Computed values

formula & case & method & remark & minimum energy thermochemically required for the reaction at 0 K [eV] \\
\hline
gas-phase dissociative ionization e⁻ + Ru(PMe3) → Ru⁺ + PMe3 + 2 e⁻ & - & PBE0-D3(BJ)//ωB97X-D3(BJ) & not checked against measurements; an atom's spin-orbit lowering may be too small & 8.78 \\
dissociative electron ionisation of an isolated AlCl₂(SH) molecule into AlCl₂⁺, neutral SH and 2 outgoing electrons & - & ωB97M-V//ωB97X-D3(BJ) & not checked against measurements & 11.77 \\
gas-phase dissociative electron attachment e⁻ + SbH2(OMe) → SbH2⁻ + OCH3 & - & CCSD(T)//ωB97X-D3(BJ) & not checked against measurements & 1.46 \\
AgBr(g) + e⁻ → Ag⁻(g) + Br(g) & - & ωB97M-V//ωB97X-D3(BJ) & not checked against measurements; includes a large, rough spin-orbit shift & 1.78 \\
gas-phase DEA channel SiF₂(SH) + e⁻ → SiF₂⁻ + SH & - & ωB97M-V//ωB97X-D3(BJ) & not checked against measurements & 1.40 \\
polar dissociation of an isolated OsBr₃ molecule to OsBr₂⁺ and Br⁻ by electron impact & - & B2GP-PLYP-D3(BJ)//ωB97X-D3(BJ) & not checked against measurements & 8.46 \\
gas-phase dissociative ionization e⁻ + HfF4(PMe3) → HfF3(PMe3) + F⁺ + 2 e⁻ & - & ωB97M-V//ωB97X-D3(BJ) & not checked against measurements & 24.42 \\
gas-phase dissociative electron attachment e⁻ + ZnEtCl → ZnCl⁻ + C2H5 & - & B2GP-PLYP-D3(BJ)//ωB97X-D3(BJ) & not checked against measurements & 0.79 \\
gas-phase ion-pair formation e⁻ + NEtMe → NEt⁺ (rearranged) + CH3⁻ + e⁻ & parent molecule: ethylmethylaminyl radical & B2GP-PLYP-D3(BJ)//ωB97X-D3(BJ) & not checked against measurements & 9.99 \\
the gas-phase dissociative ionization e⁻ + IrI4 → IrI3 + I⁺ + 2 e⁻ & - & PBE0-D3(BJ)//ωB97X-D3(BJ) & not checked against measurements; includes a large, rough spin-orbit shift; a ground state's spin is unsure & 12.43 \\
gas-phase dissociative electron attachment e⁻ + IrMe → Ir + CH3⁻ & - & r2SCAN-D4//ωB97X-D3(BJ) & not checked against measurements & 3.01 \\
Br⁻ production by DEA to gas-phase InClBr with InCl as the neutral fragment & - & B2GP-PLYP-D3(BJ)//ωB97X-D3(BJ) & not checked against measurements & -1.90 \\
electron-induced loss of a singly charged chlorine cation from gas-phase CoFCl₂ leaving neutral CoFCl and 2 free electrons & - & ωB97M-V//ωB97X-D3(BJ) & not checked against measurements & 14.81 \\
dissociative ionization of gaseous Si(SiCl₃) to Si + SiCl₃⁺ + 2 e⁻ by electron impact & - & CCSD(T)//ωB97X-D3(BJ) & not checked against measurements & 10.52 \\
process e⁻ + Au(N₂) → Au⁻ + N₂ (DEA, gas phase) & - & PBE0-D3(BJ)//ωB97X-D3(BJ) & not checked against measurements & -2.02 \\
gas-phase dissociative ionization e⁻ + B(vinyl)Cl2 → BCl2 + C2H3⁺ + 2 e⁻ & - & CCSD(T)//ωB97X-D3(BJ) & not checked against measurements & 13.59 \\